Computed values

With r2SCAN + spin-orbit coupling, we obtain for the barium strontium silver arsenide BaSrAg₂As₂ (No. 164) (remark: The undoped crystal's own electrons and holes change the coefficient by 10 μV/K or more up to 10¹⁸ per cm³ at 600 K and up to 10¹⁹ at 900 K, and the second set's often at heavier doping and lower temperature too. Those values hang on the gap, and on giving electrons and holes the same relaxation time. r2SCAN usually makes a gap too narrow. HSE06 gives these bands a gap of 0.52 eV) a undoped Seebeck coefficient with scattering by density of states (900 K) of 10 μV/K. With r2SCAN + spin-orbit coupling, we obtain for Fe₂MnAl intermetallic (No. 71) an orbital moments (spins along b, Fe) of 0.049 μB, an orbital moments (spins along b, Mn) of 0.018 μB, an orbital moments (spins along a, Fe) of 0.050 μB and an orbital moments (spins along a, Mn) of 0.015 μB. With HSE06 + spin-orbit coupling, we obtain for holes in Bi4SnTe7 (P-3m1) a Seebeck coefficient at 300 K (doping 1e+21 per cm³) of -5 μV/K. Calculations on Y₂CoIrGa intermetallic (No. 44) with r2SCAN meta-GGA yield a field gradient Vzz (Ir) of -25.0 ×10²¹ V/m², a field gradient's asymmetry (Ir) of 0.89, a quadrupole coupling size (Ir) of 494 MHz and a highest NQR line (Ir) of 278 MHz. Calculations on free holes in o-Zr₃N₄ with r2SCAN + spin-orbit coupling yield a highest power factor over relaxation time (with a coefficient of at least 100 microvolt per K, 600 K) of 13 ×10¹⁰ W/(m K² s). With r2SCAN+rVV10 with HSE06 band edges, we obtain for GeSe/PbBi₂Te₄ bilayer (remark: unreliable, as it has next to no gap; this method failed a lab check: barrier for holes) a hole barrier from the lower sheet into the upper of -0.485 eV. Calculations on Al₂Cu₂PtRhTi₂ (No. 115) with r2SCAN meta-GGA yield a field gradient Vzz (Pt) of -0.29 ×10²¹ V/m² and a field gradient's asymmetry (Pt) of 0.00. Calculations on a film of ZnSnSb₂ (101) [I4̄2d] on AgGaTe₂ (101) [I4̄2d], lattice match 2 with r2SCAN+rVV10 with dielectric-dependent hybrid r2SCAN band edges (remark: this method missed its lab check) yield a valence offset (film less substrate) of 0.40 eV and a conduction offset (film less substrate) of -0.44 eV.